compound; space group; case; theory; remark; result
tetragonal YHfIr2Al; I-4m2, #119; -; r²SCAN+rVV10; -; mean atomic volume 19.5 A^3/atom
trigonal GaAlBP3; P3m1, #156; -; GGA-PBEsol; -; "aggregate shear-wave velocity VS 4.334 km s⁻¹; θD^el 553.7 K"
orthorhombic tridymite (silica); C2221, #20; (001) plane strained biaxially by -0.5%; r²SCAN+rVV10; -; "elastic strain energy 0.163 meV/atom; average in-plane stress (tensile positive) -0.375 GPa"
BiSe2S3F; P1; -; PET-MAD-S 1.6+D3(BJ) (machine-learned potential); -; bulk modulus B0 16 GPa
tetragonal BaCaSr4In2O2; I4/mmm, #139; -; SCAN+rVV10; -; density of electronic states g(E) within roughly 0.4 eV on either side of the Fermi level 0.618 states/eV per atom
Ga3PAsSb; C222; -; PET-OMat-S (machine-learned potential); without LO-TO splitting; highest optical phonon frequency at Γ 319 cm⁻¹
tetragonal ScAg2Ga; P4/mmm, #123; -; optB88-vdW; -; "density of electronic states g(E) within roughly 0.2 eV on either side of the Fermi level 0.492 states/eV per atom; average band velocity magnitude at EF 4.866 10⁵ m/s"
stannite Ag2CdSnS4; -; -; HSE06 hybrid DFT; -; mean atomic volume 24.8 A^3/atom
tetragonal MgPb2S2Se; I4/mmm, #139; P = 8 GPa; GGA-PBEsol; -; lowest Γ-point phonon frequency excluding acoustic modes (imaginary reported as negative) 33.72 cm⁻¹
orthorhombic La3HfSc2Ga6; Cmmm, #65; -; revTPSS; doubtful: it includes the strain energy of another functional's geometry; enthalpy of mixing ΔH_mix from the P4/mmm end members LaScGa2 and LaHfGa2 -1.606 meV/atom
orthorhombic MgTiCu4; Cmmm, #65; -; PET-OMAD-S (machine-learned potential); -; mean atomic volume 13.1 A^3/atom
V2Ir3; Immm; at 12 GPa; DFT-LDA; -; mean atomic volume 13.0 A^3/atom
tetragonal Ti3NiRh2; P4/mmm, #123; -; PET-OMat-S (machine-learned potential); -; mean atomic volume 14.5 A^3/atom
cubic MgZnSi; F-43m, #216; in the unit cell of MgZnGa; r2SCAN meta-GGA; -; ρ(300 K) 23.9 μΩ cm
NiCuIn; Imma; -; HISS; -; density of electronic states g(E) within roughly 0.2 eV on either side of the Fermi level 0.270 states/eV per atom
tetragonal Mo4ZrN4; I4/m, #87; -; HSE06 hybrid DFT; -; E_form -0.47 eV per atom